H-covered Si(001)-2×1, reaction GeH3(g) + H* → GeH4(g) (abstraction by a radical) at a surface Si atom, 2.36 nm² cell; rev-vdW-DF2//r2SCAN+rVV10 (remark: r2SCAN+rVV10 missed its lab check on barriers; a barrierless path may exist); ΔE‡ relative to the adsorbed reactants 0.02 eV; energy of the transition state with respect to the infinitely separated reactants -0.23 eV; Ea,rev (from adsorbed products) 0.23 eV; effective activation barrier E_eff (maximum height of any state above any preceding state, desorption included) 0.19 eV
(101)-oriented α-cristobalite SiO₂ with 4.9 single surface silanol groups per square nanometer, etch step (*O)HfF3 + HCl(g) → *OH + HfClF3(g) (HCl breaking the last Hf-O back bond; once the site has reacted with 2 HF; Hf in place of the reacting Si atom; the site also has a dative bond to *OH), cell area 1.63 nm²; r2SCAN+rVV10 (remark: this method missed its lab check on barriers; a higher saddle may lie on the way; the products lie above the transition state; the reference surface relaxed to a lower form; the saddle covers only a later part of the step); reaction barrier measured from the adsorbed initial state 0.54 eV; ETS (relative to separated reactants) 0.15 eV; ΔE_overall (maximum of later-state minus earlier-state energy, incl. desorption) 1.60 eV